DFT results

crystal	space group	functional	result	experiment
Mn3SnO	R-3m	DFT-PBE	mass per unit volume 7.296 g/cm^3; mean nearest-neighbour distance 2.204 Å; cell length a 5.696 Å; lattice parameter c 7.279 Å; mean bond length between the O site and its 6 nearest neighbours 2.043 Å	-
triclinic AuLi₂KO₂	P1	DFT-PBE	mass per unit volume 4.878 g/cm^3; mean nearest-neighbour distance 2.048 Å; cell length a 5.755 Å; cell parameter along the b axis 5.818 Å; lattice parameter c 6.325 Å	-
PtCoGe	F-43m	DFT-PBEsol	mass per unit volume 12.35 g/cm^3; mean nearest-neighbour distance 2.425 Å; cell length a 5.601 Å; mean bond length between the Co site and its 8 nearest neighbours 2.613 Å	-
trigonal GeTaCSn	P3m1	DFT-PBEsol	mass per unit volume 8.874 g/cm^3; mean nearest-neighbour distance 2.208 Å; cell length a 3.313 Å; lattice parameter c 7.566 Å; mean first-shell distance at the Ta site 2.021 Å	-
2H-SiC	P6₃mc	DFT-PBE	mass per unit volume 3.155 g/cm^3; mean nearest-neighbour distance 1.896 Å; cell length a 3.097 Å; lattice parameter c 5.083 Å; minimum Si–neighbor distance d_min 1.896 Å	density = 3.18 g/cm³ (α (2H), single crystal, whiskers), a = 3.08, c = 5.05 Å (2H (wurtzite))
Al4C2Ge	R3m	DFT-PBE	mass per unit volume 3.303 g/cm^3; mean nearest-neighbour distance 2.135 Å; cell length a 3.226 Å; lattice parameter c 34.23 Å; mean bond length between the Ge site and its 4 nearest neighbours 2.952 Å	-
rhombohedral CuCdSSe	R3m	DFT-PBEsol	mass per unit volume 6.699 g/cm^3; mean nearest-neighbour distance 2.533 Å; cell length a 3.656 Å; lattice parameter c 18.44 Å; mean bond length between the Cu site and its 6 nearest neighbours 2.502 Å	-
TiCo	R-3m	DFT-PBEsol	mass per unit volume 6.842 g/cm^3; mean nearest-neighbour distance 2.477 Å; cell length a 2.838 Å; lattice parameter c 11.15 Å; minimum Co–neighbor distance d_min 2.477 Å	-
trigonal GeSi₂C₃	P3m1	DFT-PBE	mass per unit volume 4.095 g/cm^3; mean nearest-neighbour distance 1.910 Å; cell length a 3.158 Å; lattice parameter c 7.739 Å; mean bond length between the Ge site and its 4 nearest neighbours 1.970 Å	-
tetragonal ordered SnS₀.₅Se₀.₅	P4/nmm	DFT-r2SCAN	mass per unit volume 5.214 g/cm^3; mean nearest-neighbour distance 2.659 Å; cell length a 4.201 Å; lattice parameter c 12.58 Å; mean bond length between the Sn site and its 6 nearest neighbours 3.031 Å	-
orthorhombic Mo₂TaSi₆	C222	DFT-PBE	mass per unit volume 7.160 g/cm^3; mean nearest-neighbour distance 2.559 Å; cell length a 4.712 Å; cell parameter along the b axis 8.104 Å; lattice parameter c 6.576 Å; mean bond length between the Mo site and its 10 nearest neighbours 2.658 Å	-
monoclinic ZrSSe	C2/m	PBE+D3(BJ)	mass per unit volume 4.835 g/cm^3; mean nearest-neighbour distance 2.589 Å; cell length a 13.34 Å; cell parameter along the b axis 3.689 Å; lattice parameter c 6.375 Å; β angle of the conventional unit cell 117.7 °	-